{"compound": "Na2NpO4", "space_group": "Cmmm", "method": "r²SCAN", "largest atomic moment [μB]": 0.92, "magnetisation [T]": 0.00, "lead of parallel spins over the best other order [meV per magnetic atom]": -7}
{"compound": "neodymium oxytelluride (Nd2O2Te)", "space_group": "I4/mmm", "method": "HSE", "remark": "4f levels left out", "calculated least direct gap [eV]": 2.99}
{"compound": "Yb3Ga4Al5", "space_group": "P4/mmm", "method": "r²SCAN", "volume [Å³ per atom]": 18.4}
{"compound": "pyrargyrite silver orthothioantimonite", "space_group": "R3c", "method": "r2SCAN+rVV10", "energy of formation [eV per atom]": -0.09, "measured": "formation enthalpy -141 kJ/mol, or -0.209 eV/atom (298 K, EMF)"}